LDA run on Ruddlesden-Popper Sr5Ti4O13 with 1 K for Sr and 1 Ta for Ti in 2 formula units, lowest arrangement found, stress-free, space group C2, the ideal Ruddlesden-Popper cell's axes a ≤ b (remark: not checked against measurements; includes local shifts around the defects) finished: average Ti polar off-centering along a = 0.000 Å, site-averaged Ti polar displacement δ_b = 0.000 Å, mean Ti polar displacement ⟨u_c⟩ = 0.035 Å
PBEsol run on TiO₂ rutile with mixed substitutional and interstitial Zn doping (1 Ti-site Zn and 1 Zn_i per 16 f.u.), most stable configuration found, cell and ions fully relaxed, Cm symmetry, ideal rutile axes (a ≤ b) (remark: not checked against measurements; the rutile cell can't hold a distortion that may lower it; undoped rutile TiO2 comes out much too soft; includes local shifts around the defects) finished: average Ti polar off-centering along a = 0.039 Å, site-averaged Ti polar displacement δ_b = 0.012 Å, mean Ti polar displacement ⟨u_c⟩ = 0.000 Å, ionic polarisation (point-charge model, formal valences) = 4.0 μC/cm²
r2SCAN+rVV10 run on (Lu + Ta)-doped rutile TiO₂ (16-f.u. cell, Ti sites substituted with 1 Lu and 1 Ta), most stable configuration found, cell and ions fully relaxed, Cm symmetry, ideal rutile axes (a ≤ b) (remark: not checked against measurements; the rutile cell can't hold a distortion that may lower it; functionals disagree on how polar it is; undoped rutile TiO2 comes out much too soft; includes local shifts around the defects) finished: average Ti polar off-centering along a = 0.006 Å, site-averaged Ti polar displacement δ_b = 0.006 Å, mean Ti polar displacement ⟨u_c⟩ = 0.033 Å
r2SCAN+rVV10 run on (110) superlattice composed of the perovskites SrTiO₃ and SrZrO₃, repeat unit of 1 then 3 cation layers, unstressed, symmetry P21, pseudocubic cell with b ≥ a (remark: not checked against measurements; omits the quantum motion that keeps real SrTiO3 non-polar) finished: average Ti polar off-centering along a = 0.000 Å, site-averaged Ti polar displacement δ_b = 0.000 Å, mean Ti polar displacement ⟨u_c⟩ = 0.172 Å
LDA run on anatase TiO₂:Y,P (1 Y and 1 P at Ti sites, 16-formula-unit cell), most stable configuration found, fully relaxed, Pm symmetry, ideal anatase axes, a ≤ b (remark: not checked against measurements; includes local shifts around the defects) finished: average Ti polar off-centering along a = 0.000 Å, site-averaged Ti polar displacement δ_b = 0.003 Å, mean Ti polar displacement ⟨u_c⟩ = 0.004 Å
r2SCAN+rVV10 run on anatase TiO₂:Sb,Li (3 Sb and 1 Li at Ti sites, 16-formula-unit cell), most stable of the configurations tested, unstressed, C2 space group, axes in the ideal anatase setting with a ≤ b (remark: not checked against measurements; includes local shifts around the defects) finished: average Ti polar off-centering along a = 0.006 Å, site-averaged Ti polar displacement δ_b = 0.006 Å, mean Ti polar displacement ⟨u_c⟩ = 0.000 Å, ionic polarisation (point-charge model, formal valences) = 0.7 μC/cm²
r2SCAN+rVV10 run on a (110) superlattice of perovskite SrTiO3 and SrHfO3, 1 and 3 cation planes in turn, stress-free, space group P21, pseudocubic axes a ≤ b (remark: not checked against measurements; omits the quantum motion that keeps real SrTiO3 non-polar) finished: average Ti polar off-centering along a = 0.000 Å, site-averaged Ti polar displacement δ_b = 0.000 Å, mean Ti polar displacement ⟨u_c⟩ = 0.160 Å
PBEsol run on perovskite BaTiO₃ with 1 Zn and 2 Ta both substituting for Ti per 8 formula units, lowest-energy configuration found, zero stress, space group Cm, pseudocubic axes with a ≤ b ≤ c (remark: not checked against measurements; includes local shifts around the defects) finished: average Ti polar off-centering along a = 0.061 Å, site-averaged Ti polar displacement δ_b = 0.102 Å, mean Ti polar displacement ⟨u_c⟩ = 0.102 Å
PBEsol run on K/Ta co-substituted Sr₄Ti₃O₁₀ (Ruddlesden-Popper phase, 2 K replacing Sr and 2 Ta replacing Ti in 2 f.u.), lowest-energy ordering found, relaxed to zero stress, SG C2, in-plane axes of the ideal Ruddlesden-Popper cell labeled a ≤ b (remark: not checked against measurements; the Ruddlesden-Popper cell can't hold tilts that may lower it; includes local shifts around the defects) finished: average Ti polar off-centering along a = 0.000 Å, site-averaged Ti polar displacement δ_b = 0.000 Å, mean Ti polar displacement ⟨u_c⟩ = 0.033 Å
LDA run on anatase TiO₂:Be,W (1 Be and 1 W at Ti sites, 16-formula-unit cell), most stable of the configurations tested, unstressed, P1 space group, axes in the ideal anatase setting with a ≤ b (remark: not checked against measurements; includes local shifts around the defects) finished: average Ti polar off-centering along a = 0.007 Å, site-averaged Ti polar displacement δ_b = 0.013 Å, mean Ti polar displacement ⟨u_c⟩ = 0.010 Å
LDA run on Sr/Hf co-doped BaTiO₃ perovskite (1 Sr replacing Ba and 1 Hf replacing Ti per 8 f.u.), single SQS realization in space group R3m, no external stress, a ≤ b ≤ c in the pseudocubic frame (remark: not checked against measurements; includes local shifts around the defects) finished: average Ti polar off-centering along a = 0.081 Å, site-averaged Ti polar displacement δ_b = 0.081 Å, mean Ti polar displacement ⟨u_c⟩ = 0.081 Å
r2SCAN+rVV10 run on defective CaTiO₃ in the perovskite structure with 1 O vacancy and 1 Ti-site Zn per 8 f.u., most stable configuration found, fully relaxed, P1 symmetry, pseudocubic a ≤ b ≤ c (remark: not checked against measurements; includes local shifts around the defects) finished: average Ti polar off-centering along a = 0.006 Å, site-averaged Ti polar displacement δ_b = 0.049 Å, mean Ti polar displacement ⟨u_c⟩ = 0.012 Å